DFT (LDA) gives Al substituting for Zn in Sc4AgZn in P4/mmm (1 in 4) a density of states within about 0.4 eV of the Fermi level of 1.382 states/eV per atom.
DFT (r2SCAN) predicts that Zn at the Co position (site 1 of 6) in CoPd in P3m1 (5.56% Zn) has a density of states within about 0.4 eV of the Fermi level of 0.874 states/eV per atom, a spin polarisation near the Fermi level of -55.39 %, a net spin moment of the cell of 37.74 μB and a largest spin moment on one atom of 2.088 μB.
SOGGA gives neutral antisite In on the Se sublattice in In3SbSe2 in I4/mmm (30-atom cell) a density of states within about 0.4 eV of the Fermi level of 0.311 states/eV per atom.
hybrid DFT (HSE06) predicts that MgTi5Ni6 in C2/m has a density of states within about 0.4 eV of the Fermi level of 0.580 states/eV per atom.